Simulation summary

r2SCAN molecular dynamics run on hydroxylated anatase TiO2(001), with 4.7 terminal OH per nm², recoil ejection of O from the surface, PKA: O with 2 O–Ti bonds to the surface, depth from topmost atom: 1.62 Å, E_PKA = 10.4 eV, direction: outward normal, cell: 1.28 nm², temperature: 0 K, one trajectory finished: displacement of O along the outward surface normal after 4.92 fs = 0.54 angstrom, displacement of O along the outward surface normal after 10.56 fs = 1.07 angstrom, displacement of O along the outward surface normal after 16.55 fs = 1.51 angstrom, displacement of O along the outward surface normal after 25.43 fs = 2.00 angstrom, displacement of O along the outward surface normal after 37.43 fs = 2.51 angstrom, displacement of O along the outward surface normal after 52.43 fs = 3.00 angstrom